Simulation summary

ReCu2Cl6 [P21/c]; HSE06; calculated band gap: 2.20 eV
Nb2Zr2SrBa3O12 [P-3]; r²SCAN; calculated band gap: 0.92 eV
Ga7ScN8 [Cm]; DD-RSH-CAM with spin-orbit coupling; calculated band gap: 3.76 eV
LiReO4 [I41cd]; HSE06; calculated band gap: 5.82 eV